ScTaO4 (scandium tantalum oxide) [C2/c] by LAK (remark: doubtful: it includes the strain energy of another functional's geometry) => E − E(P-4m2) -116.9 meV/atom
Al4HfZrC5 [R3m], -3% biaxial strain in the (0001) plane by DFT (PBEsol) => length of lattice vector a 3.222 Å, unit-cell edge length c 41.32 Å, crystal density 5.871 g/cm³, average nearest-neighbour interatomic distance 2.044 Å, shortest bond length from Hf to its first coordination sphere 2.285 Å, maximum distance from Hf to its first-shell neighbors 2.318 Å
Al2PAs [R3m], +1.5% biaxial strain in the (0001) plane by DFT-LDA => mean atomic volume 21.6 Å³/atom
SnPtS4, sheet, +0.5% biaxial strain in its plane by HSE06 hybrid DFT => calculated lowest direct band-gap energy E_dir 2.641 eV